## NbMo2 (No. 164), (10-10) surface plane, 13.1 Å thick
MS2 results
remark: doubtful: it includes the strain energy of another functional's geometry
specific surface energy: 2.8 J/m^2

## ordered Ge0.5Si2.5N4 (No. 6), point defect V_Si^{0} (site 2 of 5), 28-atom simulation cell
r2SCAN results
total magnetic moment per cell: 4 μ_B
largest on-site spin moment: 0.705 μ_B

## Ru2PtNi (No. 47), (110) surface plane, 8.7 Å thick
PBEsol results
average DOS within approximately ±0.2 eV of the Fermi level: 1.565 states/eV per atom

## SrCu2S2 (I4/mmm), (100) surface, 11.2 Å film
PBEsol results
specific surface energy: 0.9 J/m^2